Simulation summary

Within r²SCAN, a V_O (q = 0) center in xenotime-type ScAsO4 is found to have a change in total supercell magnetisation on introducing a vacancy of 0.00 μ_B.
A V_Ti (q = 0) center in ordered Hf0.75Ti0.25O2 (space group P-1) was studied in r²SCAN, where its change in total supercell magnetisation on introducing a vacancy equals 0.00 μ_B.